Crystal	Space group	System	Method	Remark	Result
Na4Cl	#166	-	r2SCAN	-	formation energy -0.8 eV/atom
TiTaN2	#123	-	r2SCAN	-	formation energy -1.5 eV/atom
Bi4Ta9Nb3S24	P-62m	temperature: 300	r2SCAN	-	lattice thermal conductivity along the c axis at room temperature (BTE, r2SCAN) 1.85 W/(m·K)
Zn2InSbO6	#146	temperature: 300, bands: hse06, carriers: electrons, doping: 19	r2SCAN's bands fitted to HSE06's (with spin-orbit coupling)	-	Eg used (HSE06+SOC) 3.11 eV
ScSnSbO6	#65	-	HSE06	-	computed smallest direct band-gap energy Eg,dir 3.15 eV
Pb4MnTi3O12	#107	-	r2SCAN	the magnetic order is undecided	net magnetic moment μ 0.1 μB/atom
hexagonal BaAl2O4	#173	wavelength: 160, thickness: 2000, diameter: 50, bias: 3, gap: HSE06, bands: semilocal	AMSET (on r2SCAN's bands)	without piezoelectric scattering	μe in the photodiode 15.6 cm²/(V s); hole drift mobility in the photodiode 0.4 cm²/(V s)
LiAgCu2O4	#12	temperature: 300	r2SCAN+U	-	lattice thermal conductivity along the most conductive direction at room temperature (BTE, r2SCAN+U) 24.23 W/(m·K); r2SCAN+U BTE mean phonon thermal conductivity at room temperature neglecting phonon-isotope scattering 10.19 W/(m·K); r2SCAN+U BTE 4ph share of heat-carrying phonon scattering at room temperature 17.9 %; r2SCAN+U BTE phonon MFP at 50% thermal conductivity accumulation at room temperature 12.5 nm; lattice thermal conductivity along the a axis at room temperature from the Boltzmann transport equation with r2SCAN+U 2.75 W/(m·K); κ_lat,b (300 K, BTE, r²SCAN+U) 24.23 W/(m·K)
In2GeTe	#122	-	r2SCAN+rVV10	-	formation energy -0.2 eV/atom
CoNi2Ga2Ge	#65	-	r2SCAN	-	mean atomic volume 14 Å^3/atom
Sc2Ru3In (02-21) surface	#164	-	r2SCAN	-	work function Φ 3.5 eV
Li2FeF4	#139	-	r2SCAN+U	-	mean atomic volume 10 Å^3/atom